Simulation summary

Crystal, System, Theory, Remark, "O 1s chemical shift in binding energy, referenced to the average of all O sites in the defect-free film [eV]"
amorphous In2O3 (a-In2O3), "O atom (of a hydroxyl; neighbours In at 2.27 Å (which has 5 O), In at 2.30 Å (4 O), In at 2.31 Å (5 O); H at 0.985 Å; 0.99 Å from the defect) at an O vacancy holding two H (charge +2; as one H on metal and a hydroxyl; the missing O was bonded to 3 In; nearest metals In at 2.2 Å, In at 2.3 Å, In at 2.4 Å, In at 3.2 Å and In at 3.2 Å)", r²SCAN ΔSCF, "a learned potential made the glass; without the cell's charged background, about 0.2 eV higher per unit of positive charge", 1.57